{"compound": "BeZn4Se5", "space_group": "I-4m2", "method": "GGA-PBE", "bulk modulus [GPa]": 61}
{"compound": "ordered InP0.5Sb0.5", "space_group": "P3m1, #156", "method": "PET-OMAD-S+D3(BJ) (machine-learned potential)", "bulk modulus [GPa]": 54}
{"compound": "In2B2AlSb5", "space_group": "C2221", "method": "PET-OMat-S (machine-learned potential)", "bulk modulus [GPa]": 55}
{"compound": "TiHfZrNbO8", "space_group": "Pmmm, #47", "method": "MACE-MPA-0 (machine-learned potential)", "bulk modulus [GPa]": 205}
{"compound": "LaGeSi", "space_group": "I-4m2", "method": "SevenNet-l3i5 (machine-learned potential)", "bulk modulus [GPa]": 65}
{"compound": "ordered PbSe0.5S0.5", "space_group": "P4/mmm, #123", "method": "WC", "bulk modulus [GPa]": 56}
{"compound": "In3Al2GaS2Se4", "space_group": "Cm, #8", "method": "SevenNet-l3i5+D3(BJ) (machine-learned potential)", "bulk modulus [GPa]": 27}
{"compound": "ordered Na0.5Li0.5NO3", "space_group": "R-3, #148", "method": "MACE-MPA-0+D3(BJ) (machine-learned potential)", "bulk modulus [GPa]": 39}
{"compound": "Si2CSn", "space_group": "Cm", "method": "PET-OMAD-S (machine-learned potential)", "bulk modulus [GPa]": 94}
{"compound": "Hf4Ti3IrSi8", "space_group": "Pm, #6", "method": "PET-OMat-S (machine-learned potential)", "bulk modulus [GPa]": 152}
{"compound": "ordered Cd0.5Zn0.5SnO3", "space_group": "R3, #146", "method": "SevenNet-0 (machine-learned potential)", "bulk modulus [GPa]": 132}
{"compound": "fcc Ru", "method": "r²SCAN", "bulk modulus [GPa]": 333, "experimental value": "Ru (P63/mmc): bulk modulus = 327.1 GPa"}